r2SCAN+rVV10 gives a single Co adatom on Mo(110) with Ga in a quarter of its top layer (remark: the added element's arrangement is assumed) a distance to the nearest Mo atom (at the easiest hop's saddle) of 2.31 Å, a height above the clean surface's outermost atom (at the easiest hop's saddle) of 1.66 Å, a Bader charge (at the easiest hop's saddle) of -0.10 e and a magnitude of its Hirshfeld spin moment (at the easiest hop's saddle) of 2.07 μB.
rev-vdW-DF2 gives a single B adatom on bare β-Mo2N(001) a distance to the nearest Mo atom (at the easiest hop's saddle) of 2.08 Å, a height above the clean surface's outermost atom (at the easiest hop's saddle) of 1.17 Å, a Bader charge (at the easiest hop's saddle) of -0.29 e and a magnitude of its Hirshfeld spin moment (at the easiest hop's saddle) of 0.00 μB.